First-principles data

Calculations on LaB2C6 (P6/mmm, no. 191) with r2SCAN (remark: doubtful: the cell and its end members may not have kept one structure) yield an energy of mixing from LaC8 and LaB8 in the P6/mmm structure of -325.5 meV/atom.
Calculations on LaB4C4 (P-6m2, no. 187) with HSE12 (remark: doubtful: it includes the strain energy of another functional's geometry) yield an energy of mixing from LaC8 and LaB8 in the P6/mmm structure of -407.3 meV/atom.